Calculated properties

Formula & Space group & Functional & Result \\
\hline
Mg$_3$GeN & No. 221 & DFT (r2SCAN) & Curie Weiss temperature 68 K \\
PbTiO$_3$ (lead titanate) & No. 11 & DFT (r2SCAN) & electron polaron mass 5.4 m_e \\
La$_2$Si$_2$O$_7$ (lanthanum disilicate) & No. 1 & GW (G0W0@r2SCAN) & theoretical band gap 7.1 eV \\
MgCd$_2$O$_3$ & No. 36 & GW (G0W0@r2SCAN) & theoretical band gap 2.7 eV \\